| Crystal | Space group | System | Functional | Result |
|---|---|---|---|---|
| Cd4TeSeS2 | I-4 | - | HSE06 | calculated band gap 1.68 eV |
| hcp Ru | P63/mmc | (10-12) surface | r2SCAN | surface energy 3.34 J/m2 |